Computed values

Q: What does GGA-PBE give for YBiSe3 [P21/m, No. 11]?
A: The theoretical least direct gap is 0.86 eV.

Q: What does HSE06 give for Mg2MnH7 [Fmm2]?
A: The theoretical least direct gap is 3.87 eV.

Q: What does HSE06 give for CsNaIn2Te4 [I422, No. 97]?
A: The theoretical least direct gap is 2.01 eV.

Task: estimate the r²SCAN+U result for Al7CrO10(OH)4 [P21].
Answer: theoretical least direct gap 3.99 eV

Q: What does r²SCAN+U give for La2MgCoO6 [P21/c, No. 14]?
A: The theoretical least direct gap is 0.80 eV.

Task: estimate the HSE06 result for MoSCl [F-43m].
Answer: theoretical least direct gap 1.83 eV

Task: estimate the r²SCAN result for MnCrTeSeBr [Pnma].
Answer: theoretical least direct gap 0.76 eV

Task: estimate the r²SCAN+U result for KHfTi2O6 [P21, No. 4].
Answer: theoretical least direct gap 1.18 eV

Q: What does r²SCAN+rVV10 give for LiMg2InS4 [I-4, No. 82]?
A: The theoretical least direct gap is 3.12 eV.

Task: estimate the HSE06 result for LiSmS2 [P63mc] (remark: 4f levels left out).
Answer: theoretical least direct gap 3.27 eV

Q: What does r²SCAN+U give for CsCrICl2 [P42/mcm, No. 132]?
A: The theoretical least direct gap is 1.12 eV.

Q: What does HSEsol give for Ag2SnTe2 [P-3m1, No. 164]?
A: The theoretical least direct gap is 0.93 eV, the density is 7.34 g/cm³ and the energy above competing phases is 10 meV/atom.